rev-vdW-DF2//r2SCAN+rVV10 run on methylated amorphous SiO2 with 2.8 Si-CH3/nm² and 1.4 OH/nm² (model of SiOCH), reaction C2F3O2* + H* → CF3COOH at a full inhibitor layer of CF3COOH (bound by CF3COOH + OH* → C2O2F3* + H2O; 0.7 per nm²), 1.45 nm² cell (remark: r2SCAN+rVV10 missed its lab check on layers' densities and losses; from a constrained structure, not a true saddle; one patch of a glass that a learned potential made; the products lie above the transition state; the saddle may be that of another motion; the slab may have a lower form) finished: energy barrier = 3.73 eV
HSE06-D3(BJ)//r2SCAN+rVV10 run on a-Si3N4 (NH2 areal density = 4.3 nm⁻², NH areal density = 4.3 nm⁻²), etch step (*N)3SiF + HF(g) + H2O(g) → (*N)2SiF2 + *NH + H2O(g) (HF breaking the Si-N back bond, with H2O as the proton's relay), at the Si that starts bonded to F at 1.61, N at 1.74, N at 1.74 and N at 1.75 Å, whose 1.74 Å bond breaks, 1.16 nm² cell (remark: r2SCAN+rVV10 missed its lab check on barriers; a lower path may exist; its edge-sharing tetrahedra may be unusually reactive; one patch of a glass that a learned potential made; one site of one small amorphous model; the surface is metastable, as it has a lower form) finished: activation energy Ea with respect to the adsorbed reactant state = 2.03 eV, transition-state energy relative to the separated reactants = 0.82 eV, transition-state energy relative to the adsorbed products = 2.53 eV
optB88-vdW//r2SCAN+rVV10 run on Cu2O(100) with 5.6 bridging OH/nm² (model of native copper oxide), reaction BuSH → SBu* + H* (by S-H scission; BuSH = butanethiol), 1.43 nm² cell (remark: r2SCAN+rVV10 missed its lab check on barriers) finished: reaction barrier from the adsorbed state = 0.68 eV, transition-state energy relative to the separated reactants = -0.15 eV
rev-vdW-DF2//r2SCAN+rVV10 run on Si(110), with one H on each top Si atom, reaction Si-H* + HfCl4 → Si-HfCl3* + HCl (ligand exchange on a hydrogen-ended surface), 1.25 nm² cell (remark: not checked against measurements) finished: energy barrier measured from the adsorbed state = 2.06 eV, transition-state energy relative to the separated reactants = 1.71 eV, barrier for the back reaction of the adsorbed products = 0.35 eV, Ea,overall incl. desorption (largest energy increase from any state to a later one) = 2.06 eV
r2SCAN+rVV10 run on bare Ru(10-10), etch step ClF3(g) → Cl (on 2 Ru) + F (on 1 Ru) + 2 F (each on 2 Ru) (ClF3 breaking its Cl-F bond), 0.92 nm² cell (remark: not checked against measurements; no saddle was found; r2SCAN+rVV10's magnetism here may be an artefact) finished: energy barrier from the start of the reaction path = 0.00 eV
HSE06-D3(BJ)//r2SCAN+rVV10 run on amorphous Al2O3 surface with an OH density of 7.2 nm⁻², reaction C6H5S* + H2 → PhSH + H* at a full inhibitor layer of benzenethiol (bound by PhSH + OH* → C6H5S* + H2O; 2.7 per nm²), 1.11 nm² cell (remark: r2SCAN+rVV10 missed its lab check on layers' densities and losses; a higher saddle may lie on the way; includes a surface proton's move; one patch of a glass that a learned potential made; other bonds change too; the reference surface relaxed to a lower form; the slab has a lower form) finished: reaction barrier from the adsorbed state = 1.24 eV
r2SCAN+rVV10 run on bare TiN(100) slab, reaction APTES → Si(OEt)2(C3H8N)* + OEt* (APTES = (3-aminopropyl)triethoxysilane), 1.16 nm² cell (remark: this method missed its lab check on barriers; crowded by its periodic images) finished: reaction barrier from the adsorbed state = 0.87 eV, transition-state energy relative to the separated reactants = -2.11 eV
rev-vdW-DF2//r2SCAN+rVV10 run on otherwise H-terminated Si0.75Ge0.25(001)-(2×1), coherently strained to Si (−1.0% strain), reaction Si2H6(g) → SiH3* + SiH3* (dissociative adsorption) at the two atoms of one dimer (bare Ge and bare Ge), 2.36 nm² cell (remark: r2SCAN+rVV10 missed its lab check on barriers; one random arrangement of the alloy) finished: energy barrier measured from the adsorbed state = 0.38 eV, transition-state energy relative to the separated reactants = -0.02 eV, reverse reaction barrier = 1.88 eV, effective energy barrier (largest climb from any state to any later state on the path) = 0.38 eV